Computed values

Q: What does DD-r2SCAN give for Si on Hf's site in HfZrO4 (space group Pc) (net spin 0 μB at charge 0 and 1 μB at charge -1, in a metastable form at charge -1) (remark: it has rearranged away from the named sites; the host also self-traps holes; such values missed their lab check)?
A: The emission width at 0 K (hole capture at charge -1) is 0.56 eV.